With r2SCAN meta-GGA, we obtain for Co2 Mg3 Sc2 [C2/m] (under uniaxial strain of -2.4% in the [001] direction) a N(E) within ~0.2 eV of E_F of 0.574 states/eV per atom, a strain-induced change in total energy of 1.855 meV/atom and a stress along the uniaxial loading direction (positive for tension) of -1.354 GPa.
Calculations on Co4 Fe4 Ni1 Pt1 [Amm2] with DFT (PBEsol) (remark: doubtful) yield a N(E) within ~0.2 eV of E_F of 1.101 states/eV per atom and a spin polarization near the Fermi level of -38.39 %.
With vdW-DF-cx, we obtain for Sn3S [Pmm2] (+3% biaxial strain in the (001) plane) (remark: doubtful: the k-mesh, or the interpolation on it, may be too coarse) a N(E) within ~0.2 eV of E_F of 0.432 states/eV per atom and an avg. Fermi velocity v_F of 7.299 10⁵ m/s.
Calculations on ThCr2Si2-type BaRu2As2 [I4/mmm] with r2SCAN meta-GGA yield a N(E) within ~0.2 eV of E_F of 0.342 states/eV per atom.
Calculations on Ni1 Pd1 Si1 Sr1 [P-3m1] with SOGGA yield a N(E) within ~0.2 eV of E_F of 0.556 states/eV per atom and a relative energy vs. the R3m polymorph of -0.18 meV/atom.
Calculations on Y2C electride [R-3m] (+5.4% shear strain between [0001] and [11-20]) with revTPSS yield a N(E) within ~0.2 eV of E_F of 0.898 states/eV per atom and an avg. Fermi velocity v_F of 2.110 10⁵ m/s.
Calculations on Sn2Te3 [R-3m] (+2.4% biaxial strain in the (0001) plane) with r2SCAN meta-GGA yield a N(E) within ~0.2 eV of E_F of 0.483 states/eV per atom.
Calculations on Pt1 S6 Ti1 Zr1 [P3m1] (pressure: 2 GPa) with rev-vdW-DF2 yield a N(E) within ~0.2 eV of E_F of 0.168 states/eV per atom.
Calculations on Sr3 Zn1 [P4/mmm] (biaxial ε_∥ = +3%, (001) plane) with r2SCAN meta-GGA yield a N(E) within ~0.2 eV of E_F of 0.980 states/eV per atom, an avg. Fermi velocity v_F of 3.451 10⁵ m/s, a strain-induced change in total energy of 5.934 meV/atom and a direction-averaged in-plane stress σ_ip (positive for tension) of 0.823 GPa.
Calculations on Ca1 Ge1 Hg1 [P63/mmc] with r²SCAN+D3(BJ) yield a N(E) within ~0.2 eV of E_F of 0.138 states/eV per atom.
Calculations on Bi1 Cu1 In2 [R3m] (biaxial ε_∥ = +2.4%, (0001) plane) with DFT-LDA yield a N(E) within ~0.2 eV of E_F of 0.427 states/eV per atom and an avg. Fermi velocity v_F of 9.154 10⁵ m/s.
With rev-vdW-DF2, we obtain for Al1 Pt1 Zr1 [P-62m] (under uniaxial strain of -3% in the [1-100] direction) (remark: doubtful: the average over energy may be far from the value at the Fermi level itself, and can even change the other way) a N(E) within ~0.2 eV of E_F of 0.667 states/eV per atom.